When Ba₂AgGa₇(112) [P4̄m2] is calculated with r²SCAN, the surface energy γ is 0.74 J m-2. We ran HSE06, on the structure from r2SCAN, of the electrons alone, at long wavelengths on SrZr₂O₅ [Cmcm] and found that its birefringence Δn calculated with HSE06 is 0.021 and its n (HSE06) is 1.929. When Sr₆ZrO₈ [Fm3̄m] is calculated with HSE06, the calculated Eg^dir is 5.32 eV and the calculated band gap with SOC is 5.29 eV. When Na₂US₃ [C2/m] is calculated with r²SCAN, the formation enthalpy is -1.72 eV/atom.